Q: What does r2SCAN give for ScFe2GeC in Cmcm?
A: The longitudinal sound velocity v_l (polycrystalline) is 6.433 km s⁻¹, the v_t (polycrystal) is 3.348 km s⁻¹ and the Θ_D (elastic) is 477.5 K.

Task: estimate the PET-MAD-S 1.6 (machine-learned potential) result for B1 LuS.
Answer: longitudinal sound velocity v_l (polycrystalline) 4.471 km s⁻¹, v_t (polycrystal) 2.465 km s⁻¹ and Θ_D (elastic) 304.4 K

Q: What does GAM give for BaSr2CaS4 in Cmmm?
A: The longitudinal sound velocity v_l (polycrystalline) is 4.993 km s⁻¹, the v_t (polycrystal) is 2.946 km s⁻¹ and the Θ_D (elastic) is 318.3 K.

Q: What does PBEsol give for Ca3Bi3As2PSeS2 in P1?
A: The longitudinal sound velocity v_l (polycrystalline) is 4.181 km s⁻¹, the v_t (polycrystal) is 2.425 km s⁻¹ and the Θ_D (elastic) is 273.5 K.

Experimentally, BaF2 (Fm-3m) has a longitudinal speed of sound of 4.35 km/s (fluorite, polycrystal), a transverse speed of sound of 2.284 km/s (fluorite, 298 K, Hill average, pulse superposition) and a Debye temperature of 282 K (cubic).
Task: estimate the HISS result for fluorite-type BaF2.
Answer: longitudinal sound velocity v_l (polycrystalline) 4.444 km s⁻¹, v_t (polycrystal) 2.345 km s⁻¹ and Θ_D (elastic) 288.6 K

Task: estimate the PBEsol result for Nb2SnPb3 intermetallic in Fdd2.
Answer: longitudinal sound velocity v_l (polycrystalline) 3.798 km s⁻¹, v_t (polycrystal) 2.056 km s⁻¹ and Θ_D (elastic) 239.5 K

Q: What does PBEsol give for Mn10FeOs intermetallic in P1?
A: The longitudinal sound velocity v_l (polycrystalline) is 7.155 km s⁻¹, the v_t (polycrystal) is 3.895 km s⁻¹ and the Θ_D (elastic) is 588.5 K.

Q: What does PBEsol give for TiAuAl intermetallic in F-43m?
A: The longitudinal sound velocity v_l (polycrystalline) is 5.038 km s⁻¹, the v_t (polycrystal) is 2.667 km s⁻¹ and the Θ_D (elastic) is 336.4 K.

Task: estimate the PBEsol result for CsTiTeSe in Cc.
Answer: longitudinal sound velocity v_l (polycrystalline) 2.199 km s⁻¹, v_t (polycrystal) 1.151 km s⁻¹ and Θ_D (elastic) 114.9 K

Q: What does PBEsol give for W2Co3Pt4 in C2/m?
A: The longitudinal sound velocity v_l (polycrystalline) is 5.101 km s⁻¹, the v_t (polycrystal) is 2.742 km s⁻¹ and the Θ_D (elastic) is 382.8 K.

Q: What does MACE-MPA-0 (machine-learned potential) give for MnRuCoSn intermetallic in F-43m?
A: The longitudinal sound velocity v_l (polycrystalline) is 5.374 km s⁻¹, the v_t (polycrystal) is 2.756 km s⁻¹ and the Θ_D (elastic) is 376.8 K.

Task: estimate the PBEsol result for Sn2GeSi3N8 in Cc.
Answer: longitudinal sound velocity v_l (polycrystalline) 7.686 km s⁻¹, v_t (polycrystal) 4.152 km s⁻¹ and Θ_D (elastic) 591.2 K

Q: What does MACE-MPA-0+D3(BJ) (machine-learned potential) give for InAl2GaP3Sb in Pm?
A: The longitudinal sound velocity v_l (polycrystalline) is 5.480 km s⁻¹, the v_t (polycrystal) is 2.844 km s⁻¹ and the Θ_D (elastic) is 331.0 K.

Task: estimate the PET-OMAD-S (machine-learned potential) result for In2AlPSbAs in Pm.
Answer: longitudinal sound velocity v_l (polycrystalline) 4.273 km s⁻¹, v_t (polycrystal) 2.279 km s⁻¹ and Θ_D (elastic) 251.6 K

Task: estimate the AM05 result for antiperovskite OSnSr3 in Pm-3m.
Answer: longitudinal sound velocity v_l (polycrystalline) 4.438 km s⁻¹, v_t (polycrystal) 2.768 km s⁻¹ and Θ_D (elastic) 303.6 K

Q: What does r2SCAN give for ordered SnNi2Se0.5S2.5 in Cm?
A: The longitudinal sound velocity v_l (polycrystalline) is 4.201 km s⁻¹, the v_t (polycrystal) is 2.221 km s⁻¹ and the Θ_D (elastic) is 285.1 K.

Q: What does PET-MAD-S 1.6 (machine-learned potential) give for Hf2MoPd intermetallic in Fm-3m?
A: The longitudinal sound velocity v_l (polycrystalline) is 4.535 km s⁻¹, the v_t (polycrystal) is 2.573 km s⁻¹ and the Θ_D (elastic) is 325.7 K.

In the lab, GeMg2O4 (Fd-3m) shows a longitudinal speed of sound of 8.54 km/s (spinel, polycrystal) and a transverse speed of sound of 4.9 km/s (spinel, polycrystal).
Q: What does HSE06 give for gamma-GeMg2O4?
A: The longitudinal sound velocity v_l (polycrystalline) is 8.615 km s⁻¹, the v_t (polycrystal) is 4.996 km s⁻¹ and the Θ_D (elastic) is 766.3 K.

Task: estimate the HSE06 result for Ca3PCl3 in Pm-3m.
Answer: longitudinal sound velocity v_l (polycrystalline) 5.909 km s⁻¹, v_t (polycrystal) 3.523 km s⁻¹ and Θ_D (elastic) 389.6 K

Q: What does PBEsol give for Hf2ZrTl6Ga3 intermetallic in Fmmm?
A: The longitudinal sound velocity v_l (polycrystalline) is 3.349 km s⁻¹, the v_t (polycrystal) is 1.808 km s⁻¹ and the Θ_D (elastic) is 217.2 K.

Task: estimate the PET-OMat-S (machine-learned potential) result for Au12Ge (gold germanide) in Im-3.
Answer: longitudinal sound velocity v_l (polycrystalline) 2.887 km s⁻¹, v_t (polycrystal) 0.942 km s⁻¹ and Θ_D (elastic) 121.1 K

Q: What does PET-OMAD-S (machine-learned potential) give for BaAuGa in P213?
A: The longitudinal sound velocity v_l (polycrystalline) is 2.647 km s⁻¹, the v_t (polycrystal) is 0.841 km s⁻¹ and the Θ_D (elastic) is 94.45 K.

Task: estimate the PBEsol result for CoNiCu2 intermetallic in R-3m.
Answer: longitudinal sound velocity v_l (polycrystalline) 5.763 km s⁻¹, v_t (polycrystal) 2.987 km s⁻¹ and Θ_D (elastic) 450.1 K

Task: estimate the HSE06 result for AsRhSe in P213.
Answer: longitudinal sound velocity v_l (polycrystalline) 5.867 km s⁻¹, v_t (polycrystal) 3.462 km s⁻¹ and Θ_D (elastic) 440.8 K

Task: estimate the r2SCAN result for CaMn2Bi2 intermetallic in P21/m (remark: not the ground state).
Answer: longitudinal sound velocity v_l (polycrystalline) 3.216 km s⁻¹, v_t (polycrystal) 1.790 km s⁻¹ and Θ_D (elastic) 200.0 K

Task: estimate the PBEsol result for La3YPtCu3 intermetallic in Pmm2.
Answer: longitudinal sound velocity v_l (polycrystalline) 3.229 km s⁻¹, v_t (polycrystal) 1.442 km s⁻¹ and Θ_D (elastic) 169.8 K

Task: estimate the PBEsol result for Ag2AlGaS4 in I-4.
Answer: longitudinal sound velocity v_l (polycrystalline) 4.824 km s⁻¹, v_t (polycrystal) 2.212 km s⁻¹ and Θ_D (elastic) 269.9 K

Task: estimate the PBEsol result for Rb2NaYCl6 in Fm-3m.
Answer: longitudinal sound velocity v_l (polycrystalline) 3.563 km s⁻¹, v_t (polycrystal) 1.957 km s⁻¹ and Θ_D (elastic) 210.3 K

Q: What does PET-OMat-S (machine-learned potential) give for Sc2Ir6B in Fm-3m?
A: The longitudinal sound velocity v_l (polycrystalline) is 5.121 km s⁻¹, the v_t (polycrystal) is 2.857 km s⁻¹ and the Θ_D (elastic) is 387.8 K.

Q: What does PBEsol give for MgAgAs-type GePtTi?
A: The longitudinal sound velocity v_l (polycrystalline) is 5.006 km s⁻¹, the v_t (polycrystal) is 2.524 km s⁻¹ and the Θ_D (elastic) is 325.8 K.

Task: estimate the EAM (force field) result for CoCuAl2 intermetallic in Fm-3m.
Answer: longitudinal sound velocity v_l (polycrystalline) 4.433 km s⁻¹, v_t (polycrystal) 1.957 km s⁻¹ and Θ_D (elastic) 277.3 K

Task: estimate the PBEsol result for Rh6SnPb intermetallic in Cmmm (remark: doubtful: it relaxed to a cell whose proportions differ from the given one's by over 8%).
Answer: longitudinal sound velocity v_l (polycrystalline) 5.079 km s⁻¹, v_t (polycrystal) 2.532 km s⁻¹ and Θ_D (elastic) 341.4 K